DFT results

Fe3Al2Si3O12 (Cc) | r²SCAN+U and HSE06 | elastic constant (C46) 0.2 GPa